Nb vacancy on Al/Nb-terminated D022 Al3Nb(112), unreconstructed
functional: r²SCAN
remark: not checked against measurements; a lower path may exist; uses lower magnetic states in which it wasn't relaxed; an unusually large prefactor, for which the harmonic approximation is untested
Vineyard hopping prefactor ν, [11-1] direction: 1900 THz

the Al vacancy on Al/Cu-terminated θ-CuAl2(101), top atoms shifted to the lowest form found in the cut's own cell
functional: r²SCAN
remark: not checked against measurements; its lowest form is Al vacancy plus Al on Cu's site plus Cu on Al's site; this form of the face wouldn't be stable in equilibrium; the path runs obliquely to this direction
jump attempt frequency across [-1-11] in Vineyard's harmonic transition state theory: 51 THz
magnitude of the imaginary frequency at the saddle point, across [-1-11]: 2.8 THz

surface Si vacancy on Si/Zr-terminated ZrSi(001) (CrB structure), unreconstructed
functional: r²SCAN
remark: not checked against measurements; may depend on the cell's size; uses lower magnetic states in which it wasn't relaxed; this ideal face wouldn't be stable in equilibrium
jump attempt frequency across [100] in Vineyard's harmonic transition state theory: 120 THz
magnitude of the imaginary frequency at the saddle point, across [100]: 3.4 THz

single V adatom on D022-Al<sub>3</sub>V(101) with Al termination, unreconstructed surface, lowest-energy termination
functional: r²SCAN
remark: not checked against measurements; its lowest form is V on Al's site plus Al adatom; a lower path may exist; uses lower magnetic states in which it wasn't relaxed; this ideal face wouldn't be stable in equilibrium
jump attempt frequency across [010] in Vineyard's harmonic transition state theory: 39 THz
magnitude of the imaginary frequency at the saddle point, across [010]: 1.4 THz

Al adatom on Al/Cu-terminated D513 Cu2Al3(10-10), unreconstructed surface, lowest-energy termination
functional: r²SCAN
remark: not checked against measurements; this ideal face wouldn't be stable in equilibrium
Vineyard hopping prefactor ν, [010] direction: 45 THz
abs(ν‡), imaginary mode at the transition state, along [010]: 0.7 THz

Nb adatom on NbSi<sub>2</sub>(11-20) (C40 structure, Nb/Si termination), unreconstructed surface, lowest-energy termination
functional: r²SCAN
remark: not checked against measurements; a lower path may exist; uses lower magnetic states in which it wasn't relaxed; this ideal face wouldn't be stable in equilibrium
jump attempt frequency across [001] in Vineyard's harmonic transition state theory: 3.3 THz
magnitude of the imaginary frequency at the saddle point, across [001]: 1.8 THz

Si vacancy on the Os/Si-terminated (110) surface of CsCl-type OsSi, unreconstructed
functional: r²SCAN
remark: not checked against measurements; this ideal face wouldn't be stable in equilibrium; uses lower magnetic states in which it wasn't relaxed
Vineyard hopping prefactor ν, [001] direction: 2.6 THz
abs(ν‡), imaginary mode at the transition state, along [001]: 3.1 THz

Al vacancy on Al-terminated fluorite PtAl2(111), unreconstructed surface, lowest-energy termination
functional: r²SCAN
remark: not checked against measurements
ν* (Vineyard): 37 THz
magnitude of the imaginary frequency at the saddle point: 1.7 THz

the Al adatom on Al/Ni-terminated CsCl-type NiAl(110), ideal cut
functional: r²SCAN
remark: not checked against measurements
jump attempt frequency across [001] in Vineyard's harmonic transition state theory: 2.3 THz
magnitude of the imaginary frequency at the saddle point, across [001]: 0.8 THz

the Si adatom on Pt-terminated I4/mmm Pt2Si(101), ideal cut, lowest-energy termination
functional: r²SCAN
remark: not checked against measurements; this ideal face wouldn't be stable in equilibrium
jump attempt frequency across [010] in Vineyard's harmonic transition state theory: 3.4 THz
magnitude of the imaginary frequency at the saddle point, across [010]: 2.3 THz

Ni vacancy on Ni/Si-terminated δ-Ni2Si(101), unreconstructed surface, lowest-energy termination
functional: r²SCAN
remark: not checked against measurements
Vineyard hopping prefactor ν, [010] direction: 49 THz
abs(ν‡), imaginary mode at the transition state, along [010]: 1.3 THz

the Al vacancy on Al/Au-terminated P21/m AuAl(10-1), ideal cut, lowest-energy termination, cell with β = 92°
functional: r²SCAN
remark: not checked against measurements; a lower path may exist; a lower form of the defect may exist; may depend on the cell's size; this ideal face wouldn't be stable in equilibrium
jump attempt frequency across [010] in Vineyard's harmonic transition state theory: 2.9 THz
magnitude of the imaginary frequency at the saddle point, across [010]: 1.9 THz

single titanium atom adsorbed on the Si-terminated (021) facet of TiSi<sub>2</sub> in the C49 structure, unreconstructed
functional: r²SCAN
remark: not checked against measurements; a lower path may exist; uses lower magnetic states in which it wasn't relaxed; another, rearranged cut of this plane is lower; this ideal face wouldn't be stable in equilibrium
jump attempt frequency across [100] in Vineyard's harmonic transition state theory: 5.7 THz
magnitude of the imaginary frequency at the saddle point, across [100]: 1.9 THz

the Al adatom on Ca-terminated C15 Al2Ca(311), ideal cut, lowest-energy termination
functional: r²SCAN
remark: not checked against measurements; this ideal face wouldn't be stable in equilibrium
Vineyard hopping prefactor ν, [0-11] direction: 16 THz
abs(ν‡), imaginary mode at the transition state, along [0-11]: 2.5 THz

tetragonal Os<sub>2</sub>Al<sub>3</sub> [I4/mmm], Os-Al divacancy
functional: r²SCAN
remark: not checked against measurements; a lower path may exist; uses lower magnetic states in which it wasn't relaxed; an unusually small prefactor, for which the harmonic approximation is untested
ν* (Vineyard), ⊥ c: 0.055 THz

the Al vacancy on Al-terminated L12 Al3Sc(110), ideal cut, lowest-energy termination
functional: r²SCAN
remark: not checked against measurements
jump attempt frequency across [001] in Vineyard's harmonic transition state theory: 10 THz
magnitude of the imaginary frequency at the saddle point, across [001]: 4.3 THz

Al adatom on Al-terminated D023 Al3Zr(110), unreconstructed surface, lowest-energy termination
functional: r²SCAN
remark: not checked against measurements; uses lower magnetic states in which it wasn't relaxed
jump attempt frequency across [-110] in Vineyard's harmonic transition state theory: 16 THz
magnitude of the imaginary frequency at the saddle point, across [-110]: 2.3 THz

single Al adatom on the fcc Al (331) surface, unreconstructed
functional: r²SCAN
remark: not checked against measurements
jump attempt frequency across [-110] in Vineyard's harmonic transition state theory: 6.3 THz
magnitude of the imaginary frequency at the saddle point, across [-110]: 1.5 THz

Al adatom on Al/Mo-terminated A15 Mo3Al(100), unreconstructed surface, lowest-energy termination
functional: r²SCAN
remark: not checked against measurements; may include the magnetism of the slab's underside; uses lower magnetic states in which it wasn't relaxed; this ideal face wouldn't be stable in equilibrium
Vineyard attempt frequency (along the faster of two perpendicular surface axes): 9.1 THz
magnitude of the saddle's imaginary frequency (along the faster of two perpendicular surface axes): 2.0 THz

the Si vacancy on Si-terminated MnP-type NiSi(011), ideal cut, lowest-energy termination
functional: r²SCAN
remark: not checked against measurements; a lower path may exist
jump attempt frequency across [100] in Vineyard's harmonic transition state theory: 540 THz
magnitude of the imaginary frequency at the saddle point, across [100]: 2.7 THz

Cu atom adsorbed on the Al/Cu-terminated C2/m-CuAl(20-1) surface, β = 125° unit cell, top atoms displaced to the lowest-energy structure found in the original surface cell
functional: r²SCAN
remark: not checked against measurements; this form of the face wouldn't be stable in equilibrium
Vineyard hopping prefactor ν, [0-10] direction: 1.1 THz
abs(ν‡), imaginary mode at the transition state, along [0-10]: 2.0 THz

hexagonal Al<sub>3</sub>Y [P6<sub>3</sub>/mmc], Y monovacancy (V<sub>Y</sub>)
functional: r²SCAN
remark: not checked against measurements; a lower path may exist; an unusually large prefactor, for which the harmonic approximation is untested
ν* (Vineyard), ⊥ c: 3500 THz

Ru vacancy at the Si-terminated RuSi(210) surface (CsCl structure), unreconstructed surface, lowest-energy termination
functional: r²SCAN
remark: not checked against measurements; this ideal face wouldn't be stable in equilibrium
Vineyard hopping prefactor ν, [001] direction: 61 THz
abs(ν‡), imaginary mode at the transition state, along [001]: 1.8 THz

orthorhombic iridium monosilicide [Pnma], Si monovacancy (V<sub>Si</sub>)
functional: r²SCAN
remark: not checked against measurements; the perfect crystal would probably distort at 0 K; a lower path may exist; the crystal distorts easily, so it may depend on the cell; an unusually small prefactor, for which the harmonic approximation is untested
attempt frequency for hops along the a axis (Vineyard theory): 0.087 THz

surface Hf vacancy on Hf/Si-terminated HfSi(001) (FeB structure), unreconstructed surface, lowest-energy termination
functional: r²SCAN
remark: not checked against measurements; a lower path may exist; uses lower magnetic states in which it wasn't relaxed; this ideal face wouldn't be stable in equilibrium
jump attempt frequency across [010] in Vineyard's harmonic transition state theory: 27 THz
magnitude of the imaginary frequency at the saddle point, across [010]: 2.1 THz

Hf monovacancy on the mixed Hf–Si termination of C49-type HfSi<sub>2</sub>(001), unreconstructed
functional: r²SCAN
remark: not checked against measurements; its lowest form is Si vacancy plus Si on Hf's site; a lower path may exist; this ideal face wouldn't be stable in equilibrium
Vineyard hopping prefactor ν, [100] direction: 1300 THz
abs(ν‡), imaginary mode at the transition state, along [100]: 2.1 THz

Al adatom on Al<sub>3</sub>Li(111) (L12 structure, Al/Li-terminated), surface atoms displaced to the lowest-energy structure found in the as-cut cell
functional: r²SCAN
remark: not checked against measurements; its lowest form is Al on Li's site plus Li adatom; this form of the face wouldn't be stable in equilibrium
Vineyard hopping prefactor ν, [10-1] direction: 14 THz
abs(ν‡), imaginary mode at the transition state, along [10-1]: 2.6 THz

the Si vacancy on Lu-terminated CrB-type LuSi(010), ideal cut, lowest-energy termination
functional: r²SCAN
remark: not checked against measurements; uses lower magnetic states in which it wasn't relaxed; this ideal face wouldn't be stable in equilibrium
Vineyard hopping prefactor ν, [001] direction: 190 THz
abs(ν‡), imaginary mode at the transition state, along [001]: 3.1 THz

Si adatom on Ta<sub>2</sub>Si(110) (CuAl<sub>2</sub> prototype, Si/Ta termination), unreconstructed surface, lowest-energy termination
functional: r²SCAN
remark: not checked against measurements; this ideal face wouldn't be stable in equilibrium
Vineyard hopping prefactor ν, [001] direction: 4.8 THz
abs(ν‡), imaginary mode at the transition state, along [001]: 3.2 THz

the Cu adatom on fcc Cu(110), ideal cut
functional: r²SCAN
remark: not checked against measurements
jump attempt frequency across [-110] in Vineyard's harmonic transition state theory: 9.7 THz
magnitude of the imaginary frequency at the saddle point, across [-110]: 1.6 THz